First-principles data

Calculations on [CrI(H2O)5]2+ in water (six-coordinate octahedral, total spin 3/2) with B3LYP-D4/C-PCM with no outer waters yield a Cr-I distance of 2.688 Å, a shortest chromium–water bond length of 2.005 Å and a greatest chromium–oxygen bond length to an aqua ligand of 2.048 Å.